Simulation summary

According to r2SCAN+rVV10, the etch step (*O)3Si(CH3) + HF(g) → (*O)2SiF(CH3) + *OH (HF breaking the Si-O back bond) on a-SiO$_{2}$ (4.1 Si-CH$_{3}$/nm²) (at the Si atom initially coordinated to three O at 1.61, 1.64 and 1.66 Å and one C at 1.84 Å, breaking the 1.66 Å bond, 1.45 nm² supercell) (remark: one patch of a glass that a learned potential made; one site of one small amorphous model) has a ZPE(TS) − ZPE(adsorbed reactant) of -0.06 eV, a ΔZPE (separated reactants → TS) of 0.01 eV and a zero-point contribution to the adsorption energy of the reactant of 0.07 eV. At the r2SCAN+rVV10 level, the reaction H* + H* → H2(g) (recombinative desorption) at the two atoms of one dimer (Ge-H and Ge-H) on otherwise clean Si(001)-2×1, with its top layer of Ge (2.36 nm² cell) (remark: other bonds change too; the surface rearranged as it relaxed) shows a ZPE contribution to the activation energy of -0.11 eV and a change in zero-point energy on reaction to the separated products of -0.14 eV. According to r2SCAN+rVV10, the reaction Ge2H6(g) → GeH3* + GeH3* (dissociative adsorption; the two halves go to facing atoms of two dimer rows) at whichever two nearby dimer atoms give the lowest path (bare Si and bare Si) on unpassivated, adsorbate-free Si(001) surface, 2×1 (in-plane supercell area 2.36 nm²) has a zero-point correction to E$_{a}$ from the adsorbed state of 0.00 eV, a ZPE(TS) − ZPE(separated reactants) of 0.01 eV and a ZPE contribution to the adsorption energy of the precursor state before reaction of 0.01 eV. At the r2SCAN+rVV10 level, the ligand transfer F* + NbCl5 → Cl* + NbFCl4, which hands Cl to a top Hf atom (originally bonded to 5 F and 1 O) on amorphous HfO2 with 6.7 F per nm² (1.19 nm² cell) (remark: one patch of a glass that a learned potential made; the surface is metastable, as it has a lower form) shows a zero-point vibrational energy correction to the barrier from the adsorbed state of -0.02 eV, a ΔZPE of the transition state relative to the separated reactants of 0.03 eV and a zero-point energy contribution to the adsorption energy prior to reaction of 0.05 eV. At the r2SCAN+rVV10 level, the reaction GeH4(g) → GeH3* + H* (dissociative adsorption; GeH3 goes to the Ge atom and H to the Ga atom) at the two atoms of one dimer (bare Ge and bare Ga) on unpassivated, adsorbate-free Ge(001) surface, 2×1 (in-plane supercell area 2.56 nm²) shows a zero-point correction to E$_{a}$ from the adsorbed state of -0.04 eV, a ZPE(TS) − ZPE(separated reactants) of -0.03 eV, a ZPE contribution to the adsorption energy of the precursor state before reaction of 0.01 eV and a ΔE$_{ZPE}$ of the product state, referenced to the separated reactants of 0.01 eV. According to r2SCAN+rVV10, the reaction In (second layer) + Ge (top layer) → In (top layer) + Ge (second layer) (direct exchange between the top two layers; the two bonded atoms swap places directly, with no adatom or vacancy to help) on clean Si(001)-(2×1) surface with Ge as the topmost atomic layer (in-plane supercell area 2.36 nm²) has a ZPE contribution to the activation energy of -0.02 eV and a change in zero-point energy on reaction of 0.01 eV. According to r2SCAN+rVV10, the reaction H(g) + Cl* → HCl(g) (abstraction by a radical) at a surface Ge atom on Cl-passivated Ge(001)-(2×1) (in-plane supercell area 2.56 nm²) has a zero-point correction to E$_{a}$ from the adsorbed state of -0.01 eV, a ZPE(TS) − ZPE(separated reactants) of 0.02 eV, a ZPE contribution to the adsorption energy of the precursor state before reaction of 0.03 eV and a zero-point correction to ΔE$_{rxn}$, from the separated reactants to the separated products of 0.15 eV. According to r2SCAN+rVV10, the etch step *In + *OH + HF(g) + NH3(g) → *In-F + H2O(g) + NH3(g) (HF turning OH into H2O, with NH3 as the proton's relay, with its F going to In) on amorphous InGaZnO4 with 6.9 OH per nm² (1.16 nm² cell) (remark: one patch of a glass that a learned potential made; the saddle covers only a later part of the step; the surface is metastable, as it has a lower form) has a change in activation energy on including zero-point energy, with the barrier taken from the path's initial configuration of -0.09 eV and a ΔZPE of the transition state relative to the separated reactants of 0.14 eV.